{"compound": "InMoO3", "space_group": "R32, no. 155", "system": "start: HSE06", "method": "G0W0@HSE06", "G0W0 quasiparticle band gap with an HSE06 starting point [eV]": 2.31, "G0W0/HSE06 lowest spin-allowed direct bandgap [eV]": 2.41, "exchange splitting of the conduction band minimum from G0W0 on top of HSE06 [eV]": 0.00, "energy separation between spin-up and spin-down valence band maxima from one-shot GW on HSE06 [eV]": 0.00}
{"compound": "AcMgAgBiAs (01-12) surface", "space_group": "P3m1, no. 156", "method": "r2SCAN+rVV10", "surface energy [J m⁻²]": 0.71}
{"compound": "Sc2IrO5", "space_group": "Cc", "method": "hybrid DFT (HSE06)", "enthalpy of formation [eV/atom]": -2.55}
{"compound": "Y2Mn2Te5", "space_group": "P-4m2", "method": "r2SCAN+rVV10", "remark": "the magnetic order is undecided", "net magnetic moment μ [Bohr magnetons per atom]": 0.14}